Computed values

| Compound | Symmetry | Case | Theory | Lattice parameter a [Å] | Unit cell dimension b [Å] | Unit-cell edge length c [Å] | Doped-site bond distance d$_{avg}$, averaged over the 8 nearest neighbours [Å] | Relative change in volume per atom [%] |
|---|---|---|---|---|---|---|---|---|
| AuAl | Pnma, No. 62 | Tl atom occupying an Al lattice site (Tl$_{Al}$), 25% Tl | r2SCAN | 6.501 | 3.626 | 6.357 | 2.962 | 8.487 |